clean (001) face of TiSi$_2$ in the C54 structure, Cl atom (bonded to Si, and to Ti of the surface; one of 2 alike) of intact adsorbed SiHCl3, at a coverage of 0.64/nm²
functional: r2SCAN+rVV10
remark: the thin slab distorts; the surface is metastable, as it has a lower form; at best metastable, as a reacted form is lower
Cl-Si bond distance: 2.07 Å
adsorbate–substrate bond distance d(Cl–Ti): 2.77 Å
height along the surface normal, measured from the adsorbate-free slab's topmost heavy atom: 2.7 Å

(2×2)-O/Ru(0001) (0.25 ML, hcp hollow), Cl atom (bonded to Si) of intact adsorbed SiCl2, at a coverage of 0.99/nm²
functional: r2SCAN+rVV10
remark: a bond of the surface opens
Cl-Si bond distance: 2.04 Å
height along the surface normal, measured from the adsorbate-free slab's topmost heavy atom: 2.6 Å

clean Cu(111), Cl atom (in CH3Cl2Si; bonded to Si) of reacted SiMeCl3 (split into CH3Cl2Si (on Cu) and Cl (on Cu)), at a coverage of 1.14/nm²
functional: r2SCAN+rVV10
remark: other products may be lower
Cl-Si bond distance: 2.10 Å
height along the surface normal, measured from the adsorbate-free slab's topmost heavy atom: 3.0 Å

Si0.5Ge0.5(100)-(2×1), with one Cl on each dimer atom, surface Cl atom (bonded to Si; 0.1 Å below the surface's top heavy atom; one of 4 alike)
functional: r2SCAN+rVV10
remark: one random arrangement of the alloy
Cl-Si bond distance: 2.05 Å

Si-terminated bare CoSi$_2$(111) surface (outermost trilayer Si-Co-Si), Cl atom (in CH3Cl2Si; bonded to Si, and to Si of the surface) of reacted SiMeCl3 (split into CH3Cl2Si (on Co and Si) and Cl (on Co and Si)), at a coverage of 0.91/nm²
functional: r2SCAN+rVV10
remark: other products may be lower
Cl-Si bond distance: 2.27 Å
adsorbate–substrate bond distance d(Cl–Si): 2.37 Å
height along the surface normal, measured from the adsorbate-free slab's topmost heavy atom: 2.3 Å

clean Co(0001), Cl atom (in ClSi; bonded to Si) of reacted Si2Cl6 (split into Cl3Si2 (on Co) and 3 × Cl (on Co)), at a coverage of 1.19/nm²
functional: r2SCAN+rVV10
remark: other products may be lower
Cl-Si bond distance: 2.04 Å
height along the surface normal, measured from the adsorbate-free slab's topmost heavy atom: 3.7 Å

bare Si(100), with buckled dimers (p(2×2)), Cl atom (bonded to Si of the surface) of reacted SiMeCl3 (split into CH3Cl2Si (on Si) and Cl (on Si)), coverage 0.85 per nm²
functional: r2SCAN+rVV10
remark: other products may be lower
adsorbate–substrate bond distance d(Cl–Si): 2.09 Å
height along the surface normal, measured from the adsorbate-free slab's topmost heavy atom: 1.6 Å

amorphous Al$_2$O$_3$ surface with OH at an areal density of 7.2 nm⁻², Cl atom (bonded to Si; one of 2 alike) of intact adsorbed SiCl2, at a coverage of 0.90/nm²
functional: r2SCAN+rVV10
remark: one small patch, and a learned potential made the glass; the surface is metastable, as it has a lower form; at best metastable, as a reacted form is lower; a bond of the surface opens
Cl-Si bond distance: 2.12 Å
height along the surface normal, measured from the adsorbate-free slab's topmost heavy atom: 2.4 Å

hydroxylated monoclinic HfO2(-111), with 2.3 terminal OH and 2.3 bridging OH per nm², Cl atom (in Cl5Si2; bonded to Si, and to Hf of the surface; one of 2 alike) of reacted Si2Cl6 (split into Cl5Si2 (on Hf and O) and Cl (on Hf)), coverage 0.76 per nm²
functional: r2SCAN+rVV10
remark: other products may be lower
Cl-Si bond distance: 2.16 Å
adsorbate–substrate bond distance d(Cl–Hf): 2.73 Å
height along the surface normal, measured from the adsorbate-free slab's topmost heavy atom: 0.9 Å

bare NiSi(010), in the setting Pnma, whose b is the shortest axis, Cl atom (bonded to Si of the surface) of reacted WOCl4 (split into Cl3OW (on Ni and Si) and Cl (on Si)), coverage 0.89 per nm²
functional: r2SCAN+rVV10
remark: the thin slab distorts; the surface is metastable, as it has a lower form; other products may be lower
adsorbate–substrate bond distance d(Cl–Si): 2.09 Å
height along the surface normal, measured from the adsorbate-free slab's topmost heavy atom: 2.0 Å

amorphous InGaZnO$_4$ surface with OH at an areal density of 6.9 nm⁻², Cl atom (in Cl4HOSi2; bonded to Si; one of 4 alike) of the adsorbed product of the step O-Si(SiCl3)Cl2* + H2O → O-Si(SiCl3)Cl(OH)* + HCl (earlier: Si2Cl6 binds at O-H and loses Cl as HCl; SiCl3 = trichlorosilyl), at a coverage of 0.86/nm²
functional: r2SCAN+rVV10
remark: one small patch, and a learned potential made the glass; the surface is metastable, as it has a lower form; the product may have lower forms
Cl-Si bond distance: 2.04 Å
height along the surface normal, measured from the adsorbate-free slab's topmost heavy atom: 4.0 Å

amorphous SiO$_2$ surface with OH at an areal density of 4.1 nm⁻², Cl atom (in Cl3Si; bonded to Si; one of 3 alike) of the adsorbed product of the step O-H* + Si(nPr)Cl3 → O-SiCl3* + C3H8, at a coverage of 0.69/nm²
functional: r2SCAN+rVV10
remark: one small patch, and a learned potential made the glass; the surface is metastable, as it has a lower form; the product may have lower forms
Cl-Si bond distance: 2.02 Å
height along the surface normal, measured from the adsorbate-free slab's topmost heavy atom: 2.1 Å

(0001) surface of β-Si$_3$N$_4$ with NH$_2$ and NH coverages of 6.0 and 6.0 nm⁻², Cl atom (in Cl5Si2; bonded to Si; one of 5 alike) of the adsorbed product of the step N-H* + Si2Cl6 → N-Si(SiCl3)Cl2* + HCl (SiCl3 = trichlorosilyl), at a coverage of 0.67/nm²
functional: r2SCAN+rVV10
remark: the product may have lower forms
Cl-Si bond distance: 2.04 Å
height along the surface normal, measured from the adsorbate-free slab's topmost heavy atom: 5.0 Å

bare Ir(111), Cl atom (bonded to Si, and to Ir of the surface) of intact adsorbed SiMe3Cl, coverage 0.98 per nm²
functional: r2SCAN+rVV10
remark: at best metastable, as a reacted form is lower
Cl-Si bond distance: 2.14 Å
adsorbate–substrate bond distance d(Cl–Ir): 2.58 Å
height along the surface normal, measured from the adsorbate-free slab's topmost heavy atom: 2.6 Å

bare (110) face of RuAl, Cl atom (bonded to Si) of intact adsorbed SiHCl3, at a coverage of 1.00/nm²
functional: r2SCAN+rVV10
remark: at best metastable, as a reacted form is lower
Cl-Si bond distance: 2.03 Å
height along the surface normal, measured from the adsorbate-free slab's topmost heavy atom: 5.4 Å